First-principles data

the lanthanum vanadium oxide LaVO4 (P3121, No. 152) was studied in HSE, where its calculated least direct gap equals 5.02 eV.

Cs3AuPbGe3 (Pmn21) was studied in HSE, where its calculated least direct gap equals 1.26 eV.

Within r2SCAN+U+rVV10, RbMnFeCl6 (F-43m) is found to have a calculated least direct gap of 1.47 eV.

TaO2Br2 (P-1) was studied in HSE, where its calculated least direct gap equals 1.77 eV.

Within HSE06+D3, the potassium lithium lead oxide KLiPbO2 (Cm, No. 8) is found to have a calculated least direct gap of 3.76 eV and a density of 5.78 g/cm³.

Within HSE, the potassium aluminum sulfide KAlS2 (I-42d, No. 122) is found to have a calculated least direct gap of 4.84 eV.

SrCa2H4Te (P4/mmm) was studied in HSE, where its calculated least direct gap equals 2.25 eV.

Within HSE, intermetallic Cs2Hg3Sn2 (I213, No. 199) is found to have a calculated least direct gap of 0.34 eV.

Within HSE06+D3, Cs4BiBr3 (C2/m) is found to have a calculated least direct gap of 0.82 eV, a density of 5.10 g/cm³ and an energy above competing phases of 35 meV/atom.

the strontium nickel iridium oxide Sr2NiIrO6 (I4/m, No. 87) was studied in r2SCAN+U, where its calculated least direct gap equals 0.87 eV.

SiHCl3 (Pnma, No. 62) was studied in HSE, where its calculated least direct gap equals 7.52 eV.

ScHSe (P-6m2, No. 187) was studied in HSE, where its calculated least direct gap equals 1.47 eV.

Within HSE, the sodium copper palladium oxide NaCuPdO2 (Imma, No. 74) is found to have a calculated least direct gap of 2.70 eV.

Within r²SCAN, the copper manganese fluoride Cu4Mn5F18 (C2, No. 5) is found to have a calculated least direct gap of 0.23 eV.

the cesium barium germanide Cs2BaGe4 (P3m1, No. 156) was studied in HSE, where its calculated least direct gap equals 1.06 eV.

the holmium gallium oxide HoGaO3 (Cmcm, No. 63) was studied in r²SCAN (remark: 4f levels left out), where its calculated least direct gap equals 4.09 eV.